DFT results

formula; functional; remark; activation barrier from the adsorbed reactant [eV]
dissociation of adsorbed HfCl3 into adsorbed HfCl2 and Cl on the Hf/N-terminated HfN(100) surface; r²SCAN+rVV10//rev-vdW-DF2; "the same calculation in rev-vdW-DF2 missed its lab check; the program warned about an electronic state"; 0.46